First-principles data

With transition-state theory on r2SCAN+rVV10 (no better than guessing on published processes), we obtain for the initial uptake of tricarbonyl(trimethylenemethane)ruthenium after the inhibitor thiophene (100 Pa; a layer with a one-molecule gap in each cell wherever it stays) on bare Ru(0001) vs. methylated a-SiO$_{2}$ as a SiOCH model (2.8 nm⁻² Si-CH$_{3}$, 1.4 nm⁻² OH) (P$_{prec}$ = 10 Pa) (remark: this method missed its lab check on sticking probabilities; first steps on ideal surfaces, not a film's selectivity; one patch of a glass that a learned potential made; the slab may have a lower form; this approach missed its lab check on selectivity; uptake on Ru(0001) is rough; uptake on SiOCH may be too low) a log10 of the uptake rate ratio of Ru(0001) to SiOCH at 150 °C of 11.0.